Calculated properties

crystal, symmetry, case, measured, method, remark, formation enthalpy [eV atom⁻¹]
Bi4Sb2Se9, -, 2D slab, -, PBEsol, -, -0.32
indium nitride, -, -, formation enthalpy -4.8 kcal/mol (298 K), PET-OMAD-S (machine-learned potential), -, -0.01
Ga3InSe2S2, "P3m1, trigonal", -, -, PBE+D3(BJ), -, -0.60
SnSiGe2, "Pmm2, orthorhombic", -, -, r2SCAN, -, 0.09
alpha-titanium monoxide, "C2/m, monoclinic", -, "formation enthalpy -542.7 kJ/mol (monoclinic, 298 K)", PBEsol, -, -2.65
Ge2SbScTe5, P3m1, -, -, PBE+SOC, doubtful: it includes the strain energy of another functional's geometry, -0.40
In4PAs2Sb, "R3m, rhombohedral", -, -, PBE, -, -0.18
Pb2ScNbO6, Amm2, -, -, PBEsol, -, -2.35
AgYSb2, "P4/nmm, tetragonal", -, -, PBEsol, -, -0.68
NbZr5C3N3, "P3m1, trigonal", -, -, r2SCAN, doubtful: it includes the strain energy of another functional's geometry, -1.48
NbCrN2, "P4/mmm, tetragonal", -, -, MACE-MPA-0 (machine-learned potential), -, -0.65
Ti3La4O12, "R-3, rhombohedral", -, -, TPSS, doubtful: it includes the strain energy of another functional's geometry, -3.42
GaAuTe2, "P-3m1, trigonal", -, -, LDA, -, -0.09
HgMgLi2, "Fm-3m, cubic", -, -, PBEsol, -, -0.46
CdNiLaSi, "Cmmm, orthorhombic", -, -, PBE, -, -0.50
Cu2La, "P6/mmm, hexagonal", -, -, PBEsol, -, -0.17